Task: estimate the HSE06 result for a marcasite-type As2Ru(101) slab (As-terminated, with Ru beneath, from the bulk band edges).
Answer: ionization potential (IP) 5.09 eV

Task: estimate the r2SCAN with HSE06 band edges result for C on O's site in Ba3(VO)2(PO4)4 in P-1 (site 2i at 0.05 0.48 0.13) (remark: further charges may be stable).
Answer: zero-phonon line energy E_ZPL for capture of a hole by the defect with charge +1 1.94 eV, reorganization energy for hole capture by the q = +1 defect 0.89 eV, mean phonon energy of the q → q + 1 hole-capture transition with q = +1 88 meV, lower limit on the Huang–Rhys factor for hole capture by a center of charge +1 10.1, crossing-point barrier for nonradiative multiphonon hole capture by the center in charge state +1 0.31 eV and peak photon energy emitted if hole capture by the +1 charge state is radiative 1.05 eV

Task: estimate the r2SCAN+rVV10 result for the (100) face of tetragonal VTe4 (vanadium telluride) in P4/mcc, tetragonal (Te-terminated, with Te and V beneath).
Answer: computed surface band gap 0.00 eV

Task: estimate the r2SCAN result for the V_{Te}^{0} defect in cubic Se7TeZn8 in F-43m, cubic (Te-rich).
Answer: formation energy 3.11 eV

Task: estimate the r2SCAN with HSE06 band edges result for the N_{O} defect in cubic Bi3Al5O12 (bismuth aluminum oxide) in Ia-3d, cubic (remark: further charges may be stable).
Answer: ZPL energy for electron capture by the 0 charge state 3.25 eV, lattice reorganization energy λ (e⁻ capture, initial q = 0) 0.87 eV, mean phonon energy of the q → q − 1 electron-capture transition with q = 0 59 meV, lower-bound estimate of the Huang–Rhys parameter S for electron trapping in charge state 0 14.9, classical CC-diagram barrier to nonradiative electron trapping by a defect of charge 0 1.61 eV and photoluminescence peak energy for radiative recombination of a conduction-band electron with the defect in charge state 0 2.37 eV

Task: estimate the r2SCAN+rVV10 result for tetragonal Br5ClHfIn2 in I4mm, tetragonal.
Answer: E_exfol 21.6 meV/Å^2, energy per atom required to isolate a layer from the bulk 130 meV per atom, exfoliation energy without layer relaxation 29.3 meV/Å^2 and work function difference ΔΦ between the two faces of the monolayer 1.23 eV

Q: What does DD-RSH-CAM give for interstitial H in CaAl2Si2-type BaMg2As2 in P-3m1?
A: The (+/−) charge transition level above the VBM is 0.95 eV and the (+/−) charge transition level below the CBM is 0.88 eV.

Task: estimate the r2SCAN with HSE06 band edges result for the N_{O} defect in orthorhombic LiNb3O8 (lithium niobium oxide) in Cmcm, orthorhombic (site 4c at 0 0.79 0.25).
Answer: full width at half maximum of the emission band at 300 K for electron capture at charge 0 0.63 eV

Q: What does HSE06 give for the O_{i} defect in monoclinic Ga2O3?
A: The total magnetic moment in charge state +1 is 1 μB, the total magnetic moment in charge state 0 is 0 μB and the total magnetic moment in charge state -2 is 0 μB.

Q: What does r2SCAN with HSE06 band edges give for the H_{i} defect in LiNbO3-type MgO3Ti in R3c, rhombohedral?
A: The (+/0) charge transition level above the VBM is 4.21 eV and the (+/0) charge transition level below the CBM is 0.90 eV.

Q: What does r2SCAN give for the P_{Si}-V_{Si} associate in beta-N4Si3 (remark: the host may rearrange around P_Si–v_Si(+1); P_Si–v_Si can rearrange into a lower defect; v_Si can rearrange into a lower defect)?
A: The pair binding energy for P_{Si}^{+} + V_{Si}^{0} -> (P_{Si}–V_{Si})^{+} (> 0 is attractive) is 0.73 eV.

Task: estimate the r2SCAN with HSE06 band edges result for interstitial H in InNbO4 in C2/m (remark: further charges may be stable).
Answer: zero-phonon line energy E_ZPL for capture of a hole by the defect with charge 0 4.08 eV, reorganization energy for hole capture by the q = 0 defect 0.70 eV, mean phonon energy of the q → q + 1 hole-capture transition with q = 0 94 meV, lower limit on the Huang–Rhys factor for hole capture by a center of charge 0 7.4, crossing-point barrier for nonradiative multiphonon hole capture by the center in charge state 0 4.12 eV and peak photon energy emitted if hole capture by the 0 charge state is radiative 3.39 eV

Q: What does r2SCAN with HSE06 band edges give for the Cl_{S} defect in orthorhombic Sc2S3 (scandium sulfide) in Fddd, orthorhombic (site 16e at 0.37 0.12 0.12, in the growth that favours it most) (remark: further charges may be stable)?
A: The E_f(q = +1, EF = E_VBM) is -1.49 eV and the E_f(q = 0, EF = E_VBM) is 0.49 eV.

Q: What does r2SCAN give for the V_{Ta}^{0} defect in orthorhombic intermetallic TaW3 in Cmcm, orthorhombic (Ta-rich) (remark: ends as W on Ta's site beside a vacancy of W)?
A: The defect formation energy (no ionic relaxation) is 5.28 eV and the change in net magnetic moment is 0.0 μB.

Task: estimate the r2SCAN with HSE06 band edges result for the V_{As} defect in trigonal Sr3Mg2Cu2As4 (strontium magnesium copper arsenide) in P-3m1, trigonal (site 2d at 1/3 2/3 0.61, in the growth that favours it most).
Answer: defect formation energy E^f for a mid-gap Fermi level 2.38 eV

Task: estimate the r2SCAN result for the (0001) face of hexagonal LuIr3B2 (lutetium iridium boride) in P6/mmm, hexagonal (terminated by half a plane of Ir, with LuB2 beneath).
Answer: γ_surf 2.34 J/m2